First-principles data

* a-InGaZnO4 obtained at a quenching rate of 270 K ps⁻¹, O atom (bonded to 2 In and 1 Ga at 1.84 to 2.21 Å), quenched structure 2, no defects: r2SCAN (remark: such values missed their lab check; a learned potential made the glass) C_Q (e²qQ/h) of ¹⁷O 3.29 MHz, electric field gradient asymmetry parameter 0.57